Simulation summary

When gaseous Ti(NMe2)3(O2CH) (name: tris(dimethylamido)(formato)titanium) is calculated with ωB97X-D3(BJ), the minimum Ti–N distance between central atom and ligand is 1.859 Å, the maximum centre-to-ligand Ti–N distance is 1.883 Å, the minimum Ti–O distance between central atom and ligand is 2.142 Å, the maximum centre-to-ligand Ti–O distance is 2.260 Å, the narrowest N–Ti–N angle is 102 ° and the largest N–Ti–N bond angle is 108 °.